| compound | symmetry | system | method | remark | isotropic ⁶⁹Ga hyperfine coupling a [MHz] | axial ⁶⁹Ga hyperfine coupling b (A∥ = a + 2b) [MHz] |
|---|---|---|---|---|---|---|
| wurtzite GaN | P6_3mc, no. 186 | iridium incorporated on the gallium sublattice (Ir_Ga), charge -1, spin 3/2, about C3v symmetry, nucleus: Ga with 4 N at 1.90 to 1.97 Å, 3.15 Å from the atom with the most spin, mean of 3 alike | r²SCAN on HSE06 geometries | the isotropic part lacks core polarization; in a test radical the isotropic part was over 25% off the all-electron value | 13.3 | -0.85 |
| β-Ga2O3 | C2/m | Cl on O's site next to Li on Ga's site, charge +1, spin 1, on the Ga site with 4 O at a mean 1.84 Å and the O site with 3 Ga at a mean 1.91 Å, about Cs symmetry, nucleus: Ga with 4 O at 1.83 to 1.86 Å, 3.19 Å from the atom with the most spin, mean of 2 alike | r²SCAN on HSE06 geometries | the isotropic part lacks core polarization; in a test radical the isotropic part was over 25% off the all-electron value | -13.5 | 0.38 |